With HSE06 hybrid DFT, we obtain for H<sub>Se</sub> in wurtzite cadmium selenide a d<sub>NN</sub>(H–Cd) at q = +1 of 1.94 Å and a Δr(H) from the lattice site, q = +1 of 0.80 Å.